gas-phase dissociative electron attachment e⁻ + SnCl(NMe2) → SnCl + NMe2⁻ | CCSD(T)//ωB97X-D3(BJ) (remark: not checked against measurements) | thermochemical onset at 0 K 2.37 eV
Rh (elemental rhodium) [Fm-3m], vacancy-mediated Ru diffusion, on Rh's site, paired with a vacancy of Rh | RPBE on r2SCAN geometries (remark: the same calculation in r2SCAN missed its lab check on differences between solutes) | activation energy of diffusion with equilibrium vacancies 3.76 eV | activation energy of diffusion at a fixed vacancy concentration 2.00 eV
slab model of the orthorhombic Pca21 HfO<sub>2</sub> (101) surface (free-standing, 6 cation layers), polar axis c, 1×2 cell, with 1 × (O²⁻ added on the positive face and O²⁻ taken off on the negative face) per 73 Å² cell | r2SCAN+rVV10 (remark: not checked against measurements) | effective coordination number (ECN) in cation layer 1, counting from the positively polarised face 4.9 | effective coordination number (ECN) in cation layer 2, counting from the positively polarised face 6.4 | effective coordination number (ECN) in cation layer 3, counting from the positively polarised face 7.0 | effective coordination number (ECN) in cation layer 4, counting from the positively polarised face 6.8 | effective coordination number (ECN) in cation layer 5, counting from the positively polarised face 6.3 | effective coordination number (ECN) in cation layer 6, counting from the positively polarised face 5.0
gas-phase reaction AlCl2(dmae) → AlCl2 + dmae, dmae: 2-dimethylaminoethoxo | ωB97M-V//PBE0-D3(BJ) (remark: not checked against measurements) | BDE_298 603.3 kJ/mol | reaction Gibbs free energy at 298 K and 1 bar 540 kJ/mol | reaction Gibbs free energy at 500 K and 1 bar 496 kJ/mol | reaction Gibbs free energy at 700 K and 1 bar 453 kJ/mol